Computed values

SG4 run on ZnGaAsS (R3m), (11-20) surface, 9.8 Å film (remark: doubtful: it includes the strain energy of another functional's geometry) finished: specific surface energy = 0.53 J/m^2
HISS run on tin telluride (Sn2Te5) (C2/m, No. 12), (1 0 0)-oriented surface, 17.5 Å thin film (remark: doubtful: it includes the strain energy of another functional's geometry) finished: specific surface energy = 0.06 J/m^2
BEEF-vdW run on Li3Ba2TaN4 (C2/c), (001) surface, 14.4 Å film (remark: doubtful: it includes the strain energy of another functional's geometry) finished: specific surface energy = 0.89 J/m^2
PBEsol run on MoPd12 intermetallic (Im-3, No. 204), (0 0 1)-oriented surface, 11.0 Å thin film finished: specific surface energy = 2.00 J/m^2
MACE-MPA-0 (machine-learned potential) run on Pt5PdCu4 intermetallic (P4/mmm, No. 123), (1 1 0)-oriented surface, 7.7 Å thin film finished: specific surface energy = 1.75 J/m^2
HSE06 run on copper cadmium indium selenide (Cu2CdIn2Se5) (Cm, No. 8), (0 1 0)-oriented surface, 8.3 Å thin film (remark: doubtful: it includes the strain energy of another functional's geometry) finished: specific surface energy = 0.35 J/m^2
AM05 run on zinc vanadium oxide (ZnVO3) (Pnma, No. 62), (0 0 1)-oriented surface, 10.1 Å thin film (remark: doubtful: it includes the strain energy of another functional's geometry) finished: specific surface energy = 1.11 J/m^2
HSE06 run on ThPt2 intermetallic (I4/mmm, No. 139), (0 0 1)-oriented surface, 14.3 Å thin film (remark: doubtful: it includes the strain energy of another functional's geometry) finished: specific surface energy = 1.15 J/m^2
MACE-MPA-0 (machine-learned potential) run on MgAgCu2 intermetallic (I-4m2, No. 119), (1 0 0)-oriented surface, 9.6 Å thin film finished: specific surface energy = 0.99 J/m^2
PBEsol run on CoPt5 intermetallic (P4/mmm, No. 123), (1 1 0)-oriented surface, 7.7 Å thin film finished: specific surface energy = 2.33 J/m^2
PBEsol run on beryllium silver tin sulfide (BeAg2SnS4) (I-4, No. 82), (1 0 0)-oriented surface, 5.6 Å thin film finished: specific surface energy = 0.60 J/m^2
r2SCAN run on BaMgAuZn intermetallic (R3m, No. 160), (11-20)-oriented surface, 7.0 Å thin film finished: specific surface energy = 0.69 J/m^2